Calculated properties

| Crystal | Symmetry | Case | Method | Remark | Surface energy σ [J/m^2] |
|---|---|---|---|---|---|
| FePt4 | I4/m | (100) surface, 12.2 Å film | PET-OMat-S (machine-learned potential) | - | 2.46 |
| Au2In7Sr3 | C2/m | (100) slab, 5.0 Å thin film | r²SCAN+rVV10 | - | 0.77 |
| ZrSnO4 | I-4m2 | (100) surface, 7.9 Å film | r2SCAN meta-GGA | - | 1.11 |
| Ba3Al4 | Immm | (010) surface, 12.7 Å film | DFT (PBEsol) | - | 0.65 |
| Ca3N3W | P63/m | (0001) slab, 12.5 Å thin film | DFT-LDA | doubtful: it includes the strain energy of another functional's geometry | 0.88 |
| Pb6Se5Te | P-3m1 | (10-10) slab, 3.8 Å thin film | r2SCAN meta-GGA | - | 0.44 |
| Mn5Fe2 | C2/c | (100) surface, 10.7 Å film | PET-OMat-S (machine-learned potential) | - | 2.89 |
| Al3Co2Hf3Rh | P-62m | (10-10) slab, 5.9 Å thin film | HSE06 hybrid DFT | doubtful: it includes the strain energy of another functional's geometry | 2.34 |
| CoAg2Al2 | I4mm | (100) surface, 11.8 Å film | DFT (PBEsol) | - | 1.48 |
| K2CuVS4 | Fddd | (100) surface, 5.3 Å film | r2SCAN meta-GGA | - | 0.87 |
| In2Ni4Sr | I4/mcm | (101) slab, 11.0 Å thin film | DFT (PBEsol) | - | 1.24 |
| GeSc | Pnma | (001) slab, 10.8 Å thin film | PET-MAD-S 1.6 (machine-learned potential) | - | 1.65 |